r²SCAN with semicore states run on a-InGaZnO4, O atom (bonded to 1 In, 1 Ga and 1 Zn at 1.82 to 2.10 Å), non-defective cell, melt-quench realization 6 (remark: such values missed their lab check; a learned potential made the glass) finished: quadrupole coupling C_Q of ¹⁷O = -3.20 MHz